Computed values

Task: estimate the hybrid DFT (HSE06) result for Te on O's site in wurtzite ZnO (P63mc) (charge +1, spin 1/2, about C1 symmetry, nucleus: O with 4 Zn at 1.95 to 1.99 Å, 3.42 Å from the atom with the most spin).
Answer: principal ¹⁷O hyperfine value (smallest in size) -6.01 MHz, principal ¹⁷O hyperfine value (middle in size) -6.05 MHz, principal ¹⁷O hyperfine value (largest in size) -23.4 MHz and core-polarization part of the isotropic ¹⁷O hyperfine coupling 4.85 MHz

Task: estimate the hybrid DFT (HSE06) result for Mo on Zr's site in ZrSiO4 (I41/amd) (remark: the carriers may be the host's own; a charge may not be stable).
Answer: lowest stable charge -2 e

Q: What does DFT (r2SCAN) give for F-43m AlAs with [Si_As] = 1.4×10²¹ cm⁻³ (6.25% of As sites) (periodically doped with neutral impurities, r2SCAN cell parameters from before doping, excluding SOC) (remark: not checked against measurements)?
A: The Fermi level below the valence band edge (undoped host with as many holes in jellium) is 0.227 eV.

Task: estimate the HSE06 + one-dimensional multiphonon theory result for titanium replacing aluminum in cubic AlAs (μ_tot(q = 0) = 1 μB, μ_tot(q = -1) = 2 μB) (remark: other routes probably dominate; such values missed their lab check badly, and real capture can be far faster).
Answer: direct multiphonon capture cross-section at 300 K (electron capture at charge 0) 2.9e-22 cm², direct multiphonon capture cross-section at 150 K (electron capture at charge 0) 9.7e-23 cm², direct multiphonon capture cross-section at 450 K (electron capture at charge 0) 6.3e-22 cm², direct multiphonon capture coefficient at 300 K (electron capture at charge 0) 5.7e-15 cm³/s and activation energy of the capture cross-section near 300 K (electron capture at charge 0) 0.05 eV